{"compound": "Ti2MgBaO6", "space_group": "Pmm2, No. 25", "method": "PBE", "volume [Å³ per atom]": 14.3}